Relaxed structures from a DFT study of interstitial O near the interface of Al2SiO5 on GaN(0001)

They can include metastable forms and reference structures, such as a clean host or a free molecule. Learned potentials proposed many of the starting structures, and made any amorphous part.

A periodic cell (Al30Ga75H4N75O77Si15), relaxed in HSE06:
276
Lattice="11.4785 0 0 -0.4415 11.47 0 0.5053 -0.5656 23.5528" pbc="T T T"
N 3.597 0.93 0.048
N 4.974 6.278 0.001
N 0.475 1.665 0.07
N 2.7 3.964 0.104
N 8.08 5.56 0.1
N 10.294 7.85 0.082
N 7.253 8.62 0.089
N 1.009 10.139 0.052
N 9.391 10.877 0.096
Ga 8.469 0.73 0.518
Ga 5.391 1.502 0.517
Ga 3.647 7.543 0.527
Ga 7.576 3.74 0.56
Ga 4.512 4.518 0.593
Ga 1.429 5.305 0.636
Ga 9.88 6.012 0.626
Ga 6.697 6.834 0.635
Ga 5.852 9.841 0.577
Ga 2.833 10.556 0.595
Ga 2.249 2.194 0.699
Ga 10.693 3.006 0.654
Ga 0.6 8.334 0.661
Ga 8.954 9.088 0.745
Ga -0.319 11.381 0.724
N 8.478 0.69 2.498
N 5.402 1.449 2.497
N 7.603 3.742 2.529
N 3.621 7.565 2.537
N 5.852 9.884 2.545
N 2.297 2.193 2.625
N 10.695 2.981 2.602
N 4.514 4.499 2.566
N 1.433 5.298 2.59
N 9.831 6.042 2.584
N 6.727 6.813 2.596
N 0.569 8.334 2.597
N 2.764 10.62 2.562
N -0.339 11.38 2.643
N 8.957 9.103 2.659
Ga 6.72 0.189 3.178
Ga 3.649 0.926 3.2
Ga 8.915 2.471 3.18
Ga 5.838 3.232 3.17
Ga 2.755 3.999 3.197
Ga 11.149 4.769 3.216
Ga 8.049 5.528 3.186
Ga 4.948 6.292 3.171
Ga 1.893 7.065 3.234
Ga 10.283 7.817 3.238
Ga 7.161 8.596 3.209
Ga 4.084 9.34 3.179
Ga 1.012 10.116 3.237
Ga 9.359 10.901 3.234
Ga 0.533 1.701 3.252
N 6.723 0.183 5.141
N 8.926 2.464 5.138
N 5.837 3.232 5.13
N 8.05 5.524 5.147
N 4.948 6.291 5.136
N 4.074 9.352 5.147
N 3.634 0.932 5.161
N 0.541 1.694 5.199
N 2.746 3.989 5.158
N 11.146 4.759 5.165
N 1.873 7.063 5.183
N 10.272 7.829 5.185
N 7.159 8.595 5.165
N 0.992 10.122 5.187
N 9.369 10.891 5.18
Ga 11.578 -0.09 5.829
Ga 8.485 0.691 5.793
Ga 5.395 1.456 5.776
Ga 2.313 2.21 5.807
Ga 10.69 2.976 5.784
Ga 7.6 3.737 5.766
Ga 4.512 4.511 5.769
Ga 1.435 5.272 5.791
Ga 9.819 6.036 5.774
Ga 6.71 6.8 5.763
Ga 3.647 7.569 5.794
Ga 0.559 8.343 5.823
Ga 8.927 9.098 5.793
Ga 5.831 9.867 5.788
Ga 2.759 10.619 5.816
N 8.496 0.685 7.744
N 5.382 1.462 7.725
N 10.695 2.972 7.736
N 7.6 3.73 7.722
N 4.501 4.509 7.726
N 1.434 5.273 7.742
N 9.828 6.037 7.719
N 6.702 6.794 7.717
N 3.644 7.565 7.743
N 8.928 9.089 7.749
N 5.823 9.867 7.746
N 11.566 -0.098 7.797
N 2.303 2.204 7.778
N 0.566 8.359 7.777
N 2.746 10.617 7.783
Ga 6.714 0.196 8.337
Ga 11.147 4.755 8.343
Ga 8.048 5.531 8.302
Ga 3.641 0.926 8.398
Ga 0.523 1.695 8.386
Ga 8.935 2.471 8.368
Ga 5.821 3.246 8.358
Ga 2.75 4.002 8.385
Ga 4.943 6.279 8.391
Ga 1.885 7.059 8.376
Ga 10.274 7.822 8.355
Ga 7.151 8.575 8.352
Ga 4.064 9.331 8.422
Ga 9.345 10.863 8.415
Ga 0.99 10.137 8.464
N 8.067 5.54 10.23
N 6.708 0.226 10.261
N 8.947 2.484 10.331
N 5.81 3.263 10.309
N 11.156 4.745 10.292
N 1.886 7.054 10.31
N 10.309 7.806 10.295
N 7.134 8.558 10.294
N 3.64 0.923 10.365
N 0.504 1.687 10.356
N 2.732 4 10.361
N 4.932 6.254 10.353
N 4.055 9.305 10.382
N 9.301 10.847 10.396
N 0.978 10.17 10.484
Ga 7.596 3.785 10.848
Ga 9.825 6.032 10.837
Ga 5.403 1.463 10.933
Ga 2.287 2.197 10.883
Ga 1.416 5.298 10.929
Ga 6.712 6.768 10.885
Ga 0.58 8.323 10.934
Ga 5.84 9.88 10.873
Ga 11.477 -0.071 11.027
Ga 8.436 0.709 10.951
Ga 10.698 2.998 10.965
Ga 4.492 4.503 11.031
Ga 8.903 9.006 10.989
Ga 3.631 7.52 11.086
Ga 2.81 10.612 11.104
H 9.007 8.605 12.466
O 5.967 10.334 12.586
O 7.572 3.809 12.698
O 9.776 5.651 12.68
O 6.823 6.367 12.671
O 8.338 1.071 12.822
O 5.455 1.819 12.802
O 2.251 2.044 12.756
O 1.126 5.486 12.813
O 0.97 8.216 12.764
O 11.066 0.362 12.872
O 11.12 3.144 12.878
O 4.145 4.141 12.917
O 3.525 7.089 12.861
O 3.283 10.654 12.887
Al 7.117 2.249 13.419
Al 0.607 1.742 13.495
Al 11.119 4.821 13.473
Al 8.187 5.413 13.486
Al 3.875 2.274 13.576
Al 2.067 6.724 13.706
Al 9.496 0.16 13.864
O 8.126 10.073 13.955
Si 6.445 10.047 14.053
Si 0.534 8.871 14.188
Al 6.348 7.019 14.271
Si 4.225 4.78 14.44
O 10.472 8.961 14.44
O 1.344 10.245 14.431
Si 2.869 10.855 14.406
O 8.129 7.026 14.587
O 5.936 8.622 14.575
O 3.521 0.973 14.773
O 5.48 5.633 14.841
Al 8.82 8.633 14.815
O 8.741 4.476 14.868
O 2.823 5.488 14.974
O 0.805 1.581 15.148
O 7.125 2.367 15.094
O 1.086 7.566 15.068
O 6.485 -0.353 15.15
O 4.061 3.275 15.158
O 11.175 5.234 15.251
O 9.704 0.721 15.448
O 3.541 10.246 15.814
Si 9.75 4.733 16.024
Al 11.499 6.784 16.43
O 8.579 9.219 16.385
Al 3.729 1.998 16.48
Al 1.008 0.754 16.586
Si 6.659 2.37 16.583
Al 2.395 4.928 16.667
Al 5.215 10.934 16.651
O 5.385 1.322 16.784
O 10.038 3.348 16.859
O 1.545 3.45 16.886
O 9.689 6.09 16.95
O 0.658 10.502 16.857
Al 9.458 1.284 17.005
O 6.406 3.805 17.198
O 2.651 0.828 17.268
O 1.44 6.223 17.347
O 11.077 8.128 17.445
Al 2.64 10.526 17.389
O 7.788 1.63 17.565
Al 11.593 3.182 17.749
O 3.83 4.536 17.66
O 4.001 6.987 17.702
O 6.752 6.805 17.809
Si 8.149 9.67 17.818
O 6.537 10.098 17.774
O 11.252 1.348 17.885
O 3.901 3.112 18.001
Si 0.334 9.394 17.999
O 9.357 -0.306 18.21
O 1.96 9.02 18.203
O 4.207 10.684 18.193
Al 8.459 6.739 18.266
Al 2.442 7.29 18.419
Al 5.424 4.046 18.612
Si 5.358 6.967 18.591
O 8.503 8.454 18.819
O 11.292 4.082 19.189
O 11.221 10.183 19.241
Al 10.714 0.121 19.277
O 8.85 5.324 19.306
Al 5.467 10.099 19.274
Al 7.529 1.743 19.419
O 9.151 2.55 19.515
O 5.132 8.342 19.486
O 5.365 5.59 19.565
O 6.225 2.859 19.681
Si 9.753 4.095 19.717
O 7.093 0.074 19.961
O 2.086 6.916 20.028
O 10.682 0.892 20.915
O 5.317 10.111 21.157
O 1.756 -0.378 21.32
O 1.416 2.571 21.332
O 10.123 3.813 21.334
O 2.323 4.73 21.343
O 9.397 7.338 21.328
O 7.65 1.931 21.377
O 4.616 2.642 21.432
O 6.389 7.472 21.436
O 2.932 9.009 21.371
O 8.015 9.869 21.364
Si 6.247 2.944 21.528
O 6.726 4.479 21.539
Al 5.684 5.865 21.52
O 0.266 6.021 21.475
Si 2.446 6.362 21.49
O 4.071 6.679 21.521
Al 4.647 8.443 21.493
O 0.251 8.641 21.472
Si 6.747 10.837 21.516
Al 9.432 2.136 21.552
Al 0.467 4.24 21.608
Al 7.941 8.156 21.748
Al 0.839 0.987 21.766
Al 3.05 3.21 21.811
Si 1.537 9.584 21.829
Si 10.882 7.319 21.877
H 4.059 0.365 22.582
H 8.541 5.004 22.635
H 9.897 10.231 22.632
N 7.193 -0.329 23.292
N 9.471 1.935 23.448
N 6.32 2.695 23.438
N 2.322 6.527 23.373
N 11.699 4.176 23.541
N 4.642 8.744 23.501

A periodic cell (Al30Ga75H4N75O77Si15), relaxed in HSE06:
276
Lattice="11.4785 0 0 -0.4415 11.47 0 0.5053 -0.5656 23.5528" pbc="T T T"
N 3.611 0.921 0.03
N 0.494 1.666 0.066
N 8.094 5.554 0.094
N 10.281 7.863 0.085
N 7.239 8.608 0.064
N 1.002 10.144 0.058
N 9.393 10.876 0.09
Ga 8.473 0.724 0.509
Ga 5.408 1.48 0.499
Ga 3.644 7.541 0.542
Ga 7.614 3.733 0.565
Ga 4.532 4.514 0.552
Ga 1.453 5.294 0.6
Ga 9.889 6.022 0.636
Ga 6.705 6.825 0.633
Ga 5.853 9.835 0.573
Ga 2.826 10.556 0.603
Ga 2.273 2.206 0.659
Ga 10.727 3.008 0.675
Ga 0.585 8.343 0.672
Ga 8.937 9.091 0.739
Ga -0.32 11.388 0.73
N 8.48 0.692 2.49
N 5.411 1.45 2.476
N 7.612 3.743 2.523
N 4.524 4.495 2.528
N 3.627 7.566 2.537
N 5.854 9.886 2.537
N 2.31 2.204 2.592
N 10.709 2.985 2.612
N 1.45 5.293 2.56
N 9.838 6.046 2.588
N 6.733 6.812 2.589
N 0.569 8.338 2.602
N 2.767 10.623 2.562
N -0.335 11.385 2.645
N 8.952 9.107 2.653
Ga 6.725 0.19 3.176
Ga 3.655 0.933 3.191
Ga 8.926 2.471 3.181
Ga 5.844 3.232 3.162
Ga 2.768 4.001 3.189
Ga 11.165 4.776 3.214
Ga 8.057 5.531 3.19
Ga 4.954 6.288 3.165
Ga 1.895 7.062 3.228
Ga 10.281 7.825 3.244
Ga 7.161 8.597 3.213
Ga 4.088 9.344 3.183
Ga 1.013 10.12 3.244
Ga 9.36 10.904 3.235
Ga 0.551 1.707 3.252
N 6.726 0.189 5.135
N 8.932 2.47 5.135
N 5.841 3.236 5.12
N 2.753 3.995 5.147
N 8.054 5.53 5.146
N 4.953 6.293 5.126
N 4.078 9.357 5.146
N 3.639 0.939 5.15
N 0.55 1.702 5.196
N 11.155 4.768 5.16
N 1.875 7.066 5.175
N 10.273 7.837 5.187
N 7.161 8.6 5.163
N 0.995 10.128 5.189
N 9.371 10.899 5.178
Ga 11.581 -0.082 5.832
Ga 8.488 0.698 5.798
Ga 5.398 1.462 5.778
Ga 2.321 2.217 5.811
Ga 10.697 2.985 5.786
Ga 7.604 3.742 5.768
Ga 4.518 4.516 5.771
Ga 1.442 5.277 5.794
Ga 9.825 6.042 5.778
Ga 6.713 6.805 5.768
Ga 3.65 7.572 5.793
Ga 0.563 8.347 5.827
Ga 8.929 9.107 5.8
Ga 5.834 9.874 5.792
Ga 2.763 10.627 5.819
N 8.495 0.698 7.746
N 5.383 1.47 7.726
N 10.697 2.985 7.737
N 7.601 3.74 7.721
N 4.505 4.518 7.723
N 1.438 5.282 7.74
N 9.831 6.045 7.721
N 6.705 6.805 7.719
N 3.646 7.571 7.739
N 5.826 9.879 7.745
N 11.566 -0.087 7.796
N 2.308 2.213 7.778
N 0.569 8.365 7.779
N 8.93 9.103 7.752
N 2.749 10.625 7.784
Ga 8.051 5.541 8.308
Ga 6.716 0.205 8.35
Ga 3.643 0.932 8.409
Ga 0.524 1.706 8.39
Ga 8.936 2.483 8.377
Ga 5.823 3.255 8.364
Ga 2.754 4.013 8.39
Ga 11.153 4.768 8.355
Ga 4.944 6.289 8.399
Ga 1.89 7.066 8.386
Ga 10.274 7.832 8.362
Ga 7.153 8.589 8.362
Ga 4.07 9.336 8.426
Ga 9.346 10.879 8.426
Ga 0.99 10.146 8.47
N 8.068 5.554 10.235
N 6.705 0.237 10.275
N 8.945 2.502 10.338
N 5.81 3.274 10.31
N 11.164 4.765 10.305
N 1.89 7.064 10.318
N 10.302 7.821 10.298
N 7.136 8.578 10.301
N 3.636 0.927 10.376
N 0.5 1.702 10.354
N 2.736 4.014 10.358
N 4.934 6.267 10.358
N 4.065 9.309 10.379
N 9.297 10.873 10.402
N 0.971 10.18 10.484
Ga 9.825 6.048 10.849
Ga 5.399 1.478 10.946
Ga 2.284 2.214 10.882
Ga 7.592 3.801 10.861
Ga 6.714 6.787 10.887
Ga 0.575 8.331 10.943
Ga 5.839 9.893 10.901
Ga 11.475 -0.054 11.04
Ga 8.429 0.731 10.975
Ga 10.697 3.016 10.972
Ga 4.495 4.516 11.043
Ga 1.428 5.311 10.955
Ga 8.904 9.03 10.998
Ga 3.631 7.531 11.106
Ga 2.808 10.605 11.107
H 9.024 8.68 12.484
O 5.994 10.344 12.615
O 2.224 2.099 12.742
O 7.556 3.842 12.707
O 9.781 5.677 12.694
O 6.842 6.427 12.675
O 8.317 1.11 12.848
O 5.441 1.835 12.804
O 0.938 8.19 12.755
O 11.058 0.392 12.886
O 11.1 3.171 12.876
O 4.15 4.175 12.912
O 1.174 5.467 12.854
O 3.546 7.094 12.883
O 3.285 10.488 12.877
Al 0.601 1.781 13.499
Al 7.086 2.29 13.452
Al 11.132 4.845 13.479
Al 8.181 5.446 13.501
Al 3.852 2.254 13.603
Al 2.141 6.665 13.787
Al 9.483 0.204 13.885
O 8.129 10.108 14.008
Si 6.444 10.09 14.101
Si 0.537 8.826 14.184
Al 6.352 7.057 14.282
Si 4.27 4.776 14.444
O 1.324 10.21 14.43
Si 2.852 10.82 14.374
O 10.482 8.898 14.48
O 8.124 7.056 14.615
O 5.943 8.66 14.631
O 3.434 0.918 14.658
O 5.552 5.614 14.83
O 8.729 4.497 14.877
Al 8.824 8.655 14.86
O 7.018 2.483 15.124
O 4.073 3.266 15.13
O 2.943 5.526 15.089
O 1.138 7.544 15.077
O 6.468 -0.275 15.171
O 0.75 1.674 15.165
O 11.174 5.256 15.254
O 9.679 0.781 15.461
O 3.537 10.289 15.826
Si 9.75 4.766 16.017
Al 0.089 6.754 16.438
O 8.613 9.275 16.423
Al 1.036 0.79 16.553
Si 6.59 2.459 16.629
Al 5.591 -0.374 16.651
Al 3.569 2.383 16.715
O 10.085 3.361 16.817
O 5.253 1.491 16.855
O 1.722 3.503 16.861
Al 2.748 5.024 16.944
O 0.751 10.548 16.861
Al 9.469 1.433 16.992
O 9.686 6.103 16.961
O 2.65 0.959 17.293
O 6.419 3.836 17.382
O 1.457 6.178 17.414
O 11.145 8.139 17.414
Al 2.636 10.624 17.377
O 7.747 1.619 17.516
Al 11.702 3.227 17.648
O 3.884 6.565 17.711
O 11.294 1.381 17.847
O 3.892 3.846 17.755
O 6.709 6.753 17.781
Si 8.139 9.703 17.849
O 6.523 10.122 17.79
Si 0.385 9.411 17.974
O 2.016 9.038 18.185
O 4.191 10.764 18.205
O 9.334 -0.272 18.271
Al 8.426 6.71 18.253
Si 5.311 6.826 18.548
Al 2.415 7.306 18.453
Al 5.342 3.914 18.799
O 8.447 8.431 18.814
O 11.33 4.102 19.094
Al 10.746 0.164 19.234
Al 5.408 10 19.206
O 11.252 10.214 19.198
O 8.856 5.288 19.284
O 4.945 8.248 19.291
Al 7.639 1.684 19.371
O 9.242 2.506 19.37
Si 9.796 4.06 19.625
O 5.346 5.538 19.604
O 6.391 2.826 19.758
O 7.091 0.103 20.008
O 2.053 6.969 20.063
O 4.065 3.006 20.238
O 10.722 0.873 20.912
O 5.353 10.002 21.066
O 1.792 -0.369 21.318
O 1.359 2.59 21.33
O 10.154 3.788 21.26
O 9.375 7.324 21.323
O 7.829 1.954 21.389
O 4.756 2.457 21.436
O 2.241 4.777 21.367
O 6.346 7.49 21.366
O 2.921 9.006 21.396
O 8.036 9.843 21.352
Si 6.465 2.929 21.523
Al 5.668 5.869 21.511
O 0.232 6.046 21.485
Si 2.408 6.394 21.515
O 4.045 6.668 21.529
Al 4.614 8.42 21.539
O 0.221 8.672 21.48
Si 6.754 10.788 21.475
Al 9.555 2.116 21.591
Al 0.44 4.267 21.622
O 6.739 4.501 21.561
Al 3.001 3.244 21.667
Al 7.917 8.138 21.719
Al 0.861 0.985 21.762
Si 1.525 9.592 21.838
Si 10.855 7.341 21.88
H 4.066 0.331 22.565
H 8.564 5.008 22.629
H 9.902 10.229 22.627
N 7.191 -0.349 23.255
N 6.355 2.672 23.393
N 2.314 6.545 23.387
N 9.517 1.931 23.476
N 3.243 3.394 23.539
N 11.699 4.182 23.545
N 5.483 5.721 23.539
N 4.638 8.743 23.505

A periodic cell (Al30Ga75H4N75O77Si15, charge -1, net moment 1 μB), relaxed in HSE06:
276
Lattice="11.4785 0 0 -0.4415 11.47 0 0.5053 -0.5656 23.5528" pbc="T T T"
N 11.189 4.753 -0.001
N 1.016 10.156 0.045
N 3.607 0.923 0.094
N 0.49 1.685 0.05
N 8.082 5.574 0.103
N 10.288 7.866 0.072
N 7.248 8.664 0.096
N 9.4 10.897 0.114
Ga 8.448 0.722 0.55
Ga 3.674 7.559 0.524
Ga 5.397 1.48 0.588
Ga 2.279 2.241 0.64
Ga 10.695 3.011 0.637
Ga 7.596 3.745 0.573
Ga 4.532 4.523 0.556
Ga 1.461 5.3 0.561
Ga 9.89 6.03 0.615
Ga 6.716 6.87 0.625
Ga 0.592 8.356 0.643
Ga 5.852 9.886 0.593
Ga 2.836 10.562 0.598
Ga 8.96 9.106 0.741
Ga -0.305 11.406 0.712
N 8.483 0.698 2.53
N 7.615 3.753 2.541
N 4.526 4.51 2.547
N 1.449 5.305 2.549
N 3.633 7.574 2.533
N 5.407 1.457 2.553
N 2.305 2.217 2.593
N 10.7 2.988 2.594
N 9.839 6.055 2.581
N 6.741 6.827 2.593
N 0.574 8.344 2.587
N 5.853 9.893 2.571
N 2.769 10.626 2.572
N -0.327 11.393 2.638
N 8.964 9.115 2.662
Ga 6.727 0.193 3.203
Ga 3.64 0.94 3.197
Ga 0.549 1.718 3.232
Ga 8.927 2.48 3.185
Ga 5.844 3.248 3.173
Ga 2.765 4.014 3.176
Ga 11.166 4.779 3.187
Ga 8.061 5.542 3.183
Ga 4.96 6.3 3.158
Ga 1.898 7.067 3.208
Ga 10.29 7.828 3.231
Ga 7.168 8.609 3.21
Ga 4.089 9.349 3.184
Ga 1.016 10.124 3.231
Ga 9.372 10.912 3.234
N 8.935 2.474 5.144
N 5.844 3.244 5.137
N 2.754 3.999 5.147
N 11.157 4.768 5.147
N 8.059 5.534 5.147
N 4.957 6.299 5.128
N 6.731 0.19 5.164
N 3.634 0.941 5.163
N 0.55 1.705 5.189
N 1.879 7.069 5.167
N 10.28 7.837 5.183
N 7.168 8.602 5.17
N 4.079 9.358 5.154
N 0.997 10.128 5.186
N 9.378 10.899 5.184
Ga 11.587 -0.08 5.823
Ga 8.496 0.7 5.797
Ga 5.397 1.467 5.774
Ga 2.319 2.221 5.801
Ga 10.7 2.988 5.775
Ga 7.608 3.748 5.766
Ga 4.518 4.522 5.764
Ga 1.441 5.28 5.778
Ga 9.831 6.042 5.766
Ga 6.718 6.807 5.76
Ga 3.651 7.573 5.785
Ga 0.568 8.347 5.816
Ga 8.937 9.106 5.792
Ga 5.836 9.871 5.791
Ga 2.763 10.627 5.814
N 8.503 0.694 7.748
N 5.385 1.47 7.726
N 10.702 2.982 7.731
N 7.607 3.738 7.723
N 4.506 4.517 7.722
N 1.439 5.279 7.732
N 9.836 6.042 7.715
N 6.709 6.799 7.715
N 3.648 7.567 7.736
N 8.936 9.097 7.75
N 5.827 9.871 7.748
N 11.572 -0.091 7.794
N 2.309 2.21 7.775
N 0.575 8.362 7.774
N 2.752 10.621 7.783
Ga 6.719 0.202 8.332
Ga 11.156 4.763 8.345
Ga 8.056 5.538 8.303
Ga 7.158 8.581 8.349
Ga 3.645 0.929 8.4
Ga 0.527 1.703 8.381
Ga 8.942 2.481 8.369
Ga 5.827 3.255 8.354
Ga 2.755 4.01 8.378
Ga 4.948 6.287 8.389
Ga 1.893 7.06 8.376
Ga 10.281 7.826 8.353
Ga 4.068 9.331 8.42
Ga 9.352 10.871 8.416
Ga 0.995 10.141 8.46
N 8.074 5.547 10.232
N 6.711 0.228 10.256
N 0.504 1.694 10.346
N 8.952 2.494 10.333
N 5.818 3.27 10.303
N 2.736 4.004 10.348
N 11.163 4.752 10.297
N 4.939 6.261 10.348
N 1.895 7.05 10.31
N 10.314 7.81 10.293
N 7.139 8.565 10.289
N 3.644 0.92 10.371
N 4.061 9.299 10.379
N 9.302 10.856 10.399
N 0.98 10.172 10.476
Ga 9.832 6.038 10.846
Ga 5.412 1.471 10.926
Ga 2.288 2.204 10.87
Ga 7.6 3.794 10.857
Ga 1.425 5.298 10.943
Ga 6.717 6.776 10.883
Ga 0.588 8.323 10.933
Ga 5.842 9.883 10.871
Ga 11.484 -0.065 11.022
Ga 8.433 0.722 10.952
Ga 10.703 3.005 10.972
Ga 4.497 4.51 11.025
Ga 8.907 9.012 10.985
Ga 3.635 7.516 11.101
Ga 2.813 10.601 11.108
H 8.994 8.6 12.459
O 5.976 10.336 12.583
O 2.236 2.057 12.734
O 7.577 3.827 12.706
O 9.785 5.659 12.689
O 6.832 6.397 12.67
O 0.995 8.195 12.739
O 8.322 1.094 12.824
O 5.464 1.816 12.788
O 1.15 5.453 12.838
O 11.073 0.371 12.864
O 11.11 3.149 12.884
O 4.149 4.166 12.879
O 3.552 7.055 12.876
O 3.264 10.518 12.888
Al 7.105 2.274 13.449
Al 0.61 1.752 13.504
Al 11.12 4.823 13.496
Al 8.189 5.433 13.5
Al 3.868 2.214 13.562
Al 9.496 0.175 13.834
Al 2.131 6.638 13.76
O 8.137 10.084 13.947
Si 6.453 10.076 14.058
Si 0.561 8.809 14.172
Al 6.346 7.041 14.275
Si 4.261 4.754 14.419
O 10.494 8.888 14.391
Si 2.864 10.811 14.405
O 1.35 10.173 14.488
O 8.124 7.039 14.592
O 5.946 8.652 14.593
O 3.483 0.915 14.691
O 5.517 5.617 14.825
Al 8.844 8.632 14.794
O 8.75 4.514 14.891
O 1.139 7.508 15.048
O 6.491 -0.28 15.12
O 7.055 2.523 15.117
O 4.125 3.221 15.058
O 2.885 5.434 15.053
O 0.795 1.613 15.157
O 11.171 5.251 15.271
O 9.678 0.779 15.393
O 3.571 10.279 15.838
Si 9.749 4.765 16.059
Al 0.109 6.753 16.436
O 8.652 9.248 16.355
Al 3.809 2.285 16.615
Si 6.68 2.474 16.634
Al 5.221 11.007 16.631
Al 1.138 0.963 16.657
O 5.39 1.436 16.833
O 10.004 3.375 16.896
Al 2.564 4.864 16.855
Al 9.5 1.266 16.975
O 1.466 3.482 16.963
O 9.713 6.102 17.014
O 0.822 10.68 16.957
O 2.778 1.028 17.315
O 11.191 8.207 17.299
O 1.49 6.181 17.41
Al 2.688 10.648 17.41
O 7.833 1.636 17.508
O 6.428 3.793 17.461
O 3.89 3.869 17.515
O 6.538 10.072 17.673
Al 11.521 3.235 17.832
O 3.969 6.749 17.781
O 6.755 6.845 17.753
Si 8.15 9.676 17.77
O 11.246 1.383 17.912
Si 0.423 9.442 17.954
O 9.376 -0.301 18.166
O 2.034 9.039 18.191
O 4.25 10.759 18.201
Al 8.438 6.74 18.291
Al 2.45 7.297 18.478
Si 5.386 6.931 18.585
Al 5.236 3.941 18.822
O 8.498 8.474 18.79
Al 5.514 10.105 19.243
O 11.221 10.141 19.205
Al 10.722 0.083 19.266
Al 7.494 1.654 19.309
O 11.185 4.069 19.29
O 8.78 5.347 19.387
O 5.111 8.345 19.418
O 5.469 5.603 19.579
O 9.011 2.55 19.654
O 7.114 -0.004 19.781
O 6.203 2.683 19.791
Si 9.649 4.103 19.831
O 3.858 3.481 19.988
O 2.054 6.933 20.093
O 10.681 0.864 20.894
O 5.385 10.17 21.151
O 1.739 -0.383 21.299
O 1.375 2.597 21.296
O 9.36 7.53 21.321
O 10.023 3.753 21.423
O 11.466 5.96 21.399
O 6.414 7.504 21.414
O 2.973 9.042 21.371
O 8.037 10.045 21.405
Si 7.213 -0.41 21.5
O 7.579 1.506 21.488
O 2.202 4.794 21.464
Al 5.739 5.848 21.493
Si 2.523 6.386 21.524
O 4.127 6.688 21.503
Al 4.696 8.495 21.504
O 0.304 8.607 21.471
Al 9.394 2.039 21.552
O 4.629 2.197 21.63
Si 6.185 2.742 21.588
Al 3.099 3.22 21.582
Al 0.411 4.25 21.613
O 6.602 4.312 21.563
Al 0.849 1.007 21.742
Al 7.909 8.315 21.757
Si 1.558 9.588 21.82
Si 10.836 7.339 21.852
H 4.13 0.409 22.628
H 8.572 4.998 22.639
H 9.881 10.268 22.649
N 7.175 -0.345 23.377
N 2.337 6.572 23.368
N 9.465 1.918 23.458
N 6.353 2.657 23.486
N 3.249 3.425 23.539
N 5.511 5.73 23.541
N 4.654 8.756 23.507
